We ran PBEsol on anti-PbCl2-type Cs2S (remark: doubtful) and found that its m_h* (harmonic average over directions) is 1.728 m0.

When rhombohedral TiNbC2 (R-3m) (+3.6% shear strain between [1-100] and [11-20]) is calculated with PBEsol, the average DOS within approximately ±0.2 eV of the Fermi level is 0.320 states/eV per atom, the average Fermi velocity is 6.035 10⁵ m/s, the E(ε) − E(0) is 9.283 meV per atom and the σ_shear is 7.860 GPa.

We ran PET-OMat-S (machine-learned potential) on orthorhombic Pt4Ni2Ge3 (Amm2) and found that its minimum optical phonon frequency ω_min at the Γ point (imaginary modes negative) is 37.25 cm^-1.

We ran PET-OMat-S (machine-learned potential) on orthorhombic FeCoB (Ima2) (-2% biaxial strain in the (001) plane) and found that its volume is 8.7 Å3/atom.

When trigonal WMo2N3 (P-3m1) (+1.6% biaxial strain in the (0001) plane) is calculated with PBEsol, the volume is 10.1 Å3/atom.

When tetragonal Hf5SiN8 (I-4) is calculated with PET-OMat-S (machine-learned potential), the volume is 13.2 Å3/atom.

We ran r2SCAN+rVV10 on tetragonal Sn2CO2 (I-4m2) and found that its volume is 14.2 Å3/atom.

When orthorhombic CdInAlO4 (Imma) is calculated with MACE-MPA-0 (machine-learned potential), the Voigt–Reuss–Hill shear modulus is 56.22 GPa and the polycrystalline Young's modulus (Hill) is 148.9 GPa.